We ran RPBE//r2SCAN+rVV10 on the reaction EtSH → SEt* + H* (by S-H scission; EtSH = ethanethiol) on clean Cu(111) (0.88 nm² cell) (remark: not checked against measurements) and found that its reaction energy (from the separated reactants to the adsorbed products, with the surface annealed) is -0.34 eV.
We ran r2SCAN+rVV10//rev-vdW-DF2 on the reaction Ru(acac)3* + O* → Ru(acac)2* + CH3C(O)2CHC(CH3)O* on Ru(10-15) (acac: acetylacetonate) (remark: this method puts whole depositions too far uphill) and found that its reaction energy (each species adsorbed separately) is -0.84 eV.
When the reaction Ti(CH3CH(CH3)O)2* → Ti(CH3CH(CH3)O)* + CH3CH(CH3)O* on N/Ti-terminated TiN(100) is calculated with optB88-vdW//rev-vdW-DF2 (remark: this method puts whole depositions too far uphill), the reaction energy (each species adsorbed separately) is 1.84 eV.
When the reaction CH3NCH* → CH3* + HCN* on Si/Ti-terminated Ti5Si3(0001) is calculated with RPBE//rev-vdW-DF2 (remark: not checked against measurements; its magnetic state may differ from rev-vdW-DF2's; the program warned about an electronic state), the reaction energy (each species adsorbed separately) is -1.63 eV.